Calculated properties

With DFT (PBE), we obtain for Ga3PAs2 (P3m1) a calculated band gap of 0.52 eV.

Calculations on Cd4SbB3O10 (Cm) with HSE06@PBE yield a calculated band gap of 2.80 eV.

Calculations on a freestanding sheet of bismuth(III) telluride with r2SCAN meta-GGA yield a calculated band gap of 1.33 eV.

With DFT (PBE), we obtain for fluorite hafnium dioxide a calculated band gap of 3.99 eV. As measured, HfO2 (amorphous) has a band gap of 5.7 eV (electron energy loss spectroscopy).

With HSE06 hybrid DFT, we obtain for rhombohedral InGaPAs (R3m) (+2.4% biaxial strain parallel to (0001), zero out-of-plane strain) a calculated band gap of 0.68 eV.

Calculations on rhombohedral Zr$_{2}$Ti$_{2}$VN$_{5}$ (R$\bar{3}$m) (biaxial ε$_{∥}$ = -1.6%, (0001) plane) with r²SCAN+rVV10 yield a calculated band gap of 0.00 eV.

Calculations on tetragonal lithium gallium oxide (P4/mmm) with GW (G0W0@PBEsol) yield a calculated band gap of 3.58 eV. In experiments on LiGaO2 (Pna21), the band gap is 5.2 eV.

Calculations on trigonal AlBNSb (P3m1) with rVV10 yield a calculated band gap of 0.00 eV.